{"compound": "Ag2ScAlS2Te2", "space_group": "C2", "method": "GGA-PBEsol", "CBM effective mass [m0]": 0.39}